With DD-RSH-CAM, we obtain for α-Al2S3 (space group P61) a calculated Eg^dir − Eg (DD-RSH-CAM) of 0.00 eV.
With DD-RSH-CAM with spin-orbit coupling, we obtain for triclinic Cu₂ZnGaAlSe₅ (space group P1, No. 1) a calculated Eg^dir − Eg (DD-RSH-CAM) of 0.00 eV.
With DD-RSH-CAM with spin-orbit coupling, we obtain for monoclinic BaSrPH (space group P2₁/c, No. 14) a calculated Eg^dir − Eg (DD-RSH-CAM) of 0.28 eV.
With DD-RSH-CAM with spin-orbit coupling, we obtain for tetragonal ordered Sn₀.₂₅Ge₀.₂₅Si₀.₅ (space group I4̄2d, No. 122) a calculated Eg^dir − Eg (DD-RSH-CAM) of 0.15 eV.
With DD-RSH-CAM with spin-orbit coupling, we obtain for monoclinic PbSiF₆ (space group C2/c, No. 15) a calculated Eg^dir − Eg (DD-RSH-CAM) of 0.00 eV.
With DD-RSH-CAM, we obtain for tetragonal BeB₂S₄ (space group I4̄, No. 82) a calculated Eg^dir − Eg (DD-RSH-CAM) of 0.00 eV.
With DD-RSH-CAM with spin-orbit coupling, we obtain for tetragonal NH₄In₄IBr₄ (space group P4̄, No. 81) a calculated Eg^dir − Eg (DD-RSH-CAM) of 0.16 eV.
Calculations on orthorhombic BeSiO₃ (space group C222, No. 21) with DD-RSH-CAM yield a calculated Eg^dir − Eg (DD-RSH-CAM) of 0.11 eV.
With DD-RSH-CAM with spin-orbit coupling, we obtain for Hg2GeSe4 (space group I-4) a calculated Eg^dir − Eg (DD-RSH-CAM) of 0.00 eV.
Calculations on tetragonal CsLaIn₄I₈ (space group I4̄, No. 82) with DD-RSH-CAM with spin-orbit coupling yield a calculated Eg^dir − Eg (DD-RSH-CAM) of 0.18 eV.
With DD-RSH-CAM with spin-orbit coupling, we obtain for monoclinic ordered Ge₀.₅Si₀.₅As (space group P2/m, No. 10) a calculated Eg^dir − Eg (DD-RSH-CAM) of 0.00 eV.
With DD-RSH-CAM with spin-orbit coupling, we obtain for orthorhombic AsP (space group Cmc2₁, No. 36) a calculated Eg^dir − Eg (DD-RSH-CAM) of 0.02 eV.
Calculations on orthorhombic CuAlSeS (space group I2₁2₁2₁, No. 24) with DD-RSH-CAM with spin-orbit coupling yield a calculated Eg^dir − Eg (DD-RSH-CAM) of 0.00 eV.
With DD-RSH-CAM with spin-orbit coupling, we obtain for double perovskite Sr₂AlTaO₆ (space group Fm3̄m, No. 225) a calculated Eg^dir − Eg (DD-RSH-CAM) of 0.00 eV.
With DD-RSH-CAM with spin-orbit coupling, we obtain for cubic MnTaTe (space group F4̄3m, No. 216) a calculated Eg^dir − Eg (DD-RSH-CAM) of 0.44 eV.
With DD-RSH-CAM with spin-orbit coupling, we obtain for rhombohedral BiGaO₃ (space group R3c, No. 161) a calculated Eg^dir − Eg (DD-RSH-CAM) of 0.13 eV.
Calculations on monoclinic LiVO₃ (space group P2₁, No. 4) with DD-RSH-CAM yield a calculated Eg^dir − Eg (DD-RSH-CAM) of 0.06 eV.
With DD-RSH-CAM, we obtain for rhombohedral alite (Ca₃SiO₅) a calculated Eg^dir − Eg (DD-RSH-CAM) of 0.00 eV.
With DD-RSH-CAM with spin-orbit coupling, we obtain for orthorhombic MgNb₂O₆ (space group Pbcn, No. 60) a calculated Eg^dir − Eg (DD-RSH-CAM) of 0.00 eV.
Calculations on monoclinic ZnBe₂Se₃ (space group Cc, No. 9) with DD-RSH-CAM with spin-orbit coupling yield a calculated Eg^dir − Eg (DD-RSH-CAM) of 0.43 eV.
Calculations on TiNbO3N (space group P21) with DD-RSH-CAM with spin-orbit coupling yield a calculated Eg^dir − Eg (DD-RSH-CAM) of 0.09 eV.
With DD-RSH-CAM with spin-orbit coupling, we obtain for orthorhombic Zn₂AlPSe₂ (space group Cmc2₁, No. 36) a calculated Eg^dir − Eg (DD-RSH-CAM) of 0.00 eV.
Calculations on hexagonal SrAgAs (space group P6₃/mmc, No. 194) with DD-RSH-CAM with spin-orbit coupling yield a calculated Eg^dir − Eg (DD-RSH-CAM) of 0.00 eV.
With DD-RSH-CAM with spin-orbit coupling, we obtain for monoclinic GaBO₃ (space group P2₁, No. 4) a calculated Eg^dir − Eg (DD-RSH-CAM) of 0.10 eV.